Computed values

Calculations on Ag(001) on top of N-terminated ε-Fe2N-type Ta2N(−12−11) with r2SCAN+rVV10 yield an interfacial work of separation of 2.21 J m-2, a work of adhesion (limited to the metal's work of cohesion) of 2.21 J m-2, a contact angle of 45 degrees and an interfacial separation of 1.52 Å. Calculations on InAs(110) (F-43m) covered by CuI(110) (F-43m), lattice match 2 with hybrid DFT (HSE06) (remark: this method missed its lab check) yield a valence-band offset (CuI minus InAs) of 0.09 eV and a conduction-band offset (CuI minus InAs) of 2.35 eV.